DFT results

gaseous i-C3F7, name: heptafluoroisopropyl radical
functional: ωB97X-D3(BJ)
lowest Hirshfeld spin population (Nα − Nβ) on one C atom: 0.06
highest Hirshfeld spin population among the carbon atoms: 0.65

gaseous CF3COF⁺, doublet, cation of: trifluoroacetyl fluoride
functional: ωB97X-D3(BJ)
lowest Hirshfeld spin population (Nα − Nβ) on one C atom: 0.17
highest Hirshfeld spin population among the carbon atoms: 0.18
Hirshfeld spin population ρ_spin(O): 0.33